Simulation summary

HISS predicts that interstitial B near the interface of amorphous Al2O3 on amorphous InGaZn4O7 (1.2 Å into the amorphous InGaZn4O7 from interface 1, bonded to 3 O at charge +3, bonded to 3 O at charge +1) (remark: one site in one model; shallow levels aren't counted; its depth differs with its charge) has a charge state stable throughout the band gap of amorphous InGaZn4O7 of 3 e.